Simulation summary

We ran PET-OMat-S (machine-learned potential) on Ta5Mo3 (space group P4/mmm) and found that its energy of formation is -0.2 eV per atom.
When InAlTe2 (space group Cm) (+3% uniaxial strain along [100]) is calculated with HSE06 hybrid DFT, the longest distance from In to its first shell of neighbours is 4.232 Å and the mean transverse strain is -0.948 %.
We ran r2SCAN meta-GGA on NbNi2Al (space group No. 123) and found that its bulk modulus is 192 GPa.
We ran GGA-PBEsol on MnMoO4 (space group No. 125) (remark: not the ground state) and found that its energy of formation is -1.8 eV per atom. As measured, MnMoO4 (C2/m) has a formation enthalpy of -284.8 kcal/mol (298 K, solution calorimetry).